crystal; case; functional; remark; result
the reaction RuHCl(CO)3* + H* → RuCl(CO)3* + H2* on Ru(0001); -; r2SCAN+rVV10//rev-vdW-DF2; "this method puts whole depositions too far uphill; a ligand is bound by another atom than usual"; reaction energy with each species adsorbed separately 0.16 eV
surface reaction HCOOH_ads → HCO_ads + OH_ads over Mo(110); -; rev-vdW-DF2; not checked against measurements; reaction energy with each species adsorbed separately -1.50 eV
OH-terminated amorphous SiO2 (4.1 OH nm⁻²); "reaction O-H* + Hf(MeCp)2Me2 → O-Hf(MeCp)2Me* + CH4 (Hf(MeCp)2Me2 = dimethylbis(methylcyclopentadienyl)hafnium) at a full inhibitor layer of (dimethylamino)trimethylsilane (bound by SiMe3(NMe2) + H* → SiC3H9* + C2H7N; 2.8 per nm²), supercell area of 1.45 nm²"; r2SCAN+rVV10; "not checked against measurements; a spectator ligand has slipped on or left its metal; one patch of a glass that a learned potential made; the slab has a lower form"; "reaction energy from the separated reactants to the adsorbed products 0.90 eV; ΔE_rxn (separated reactants → separated products) 0.62 eV"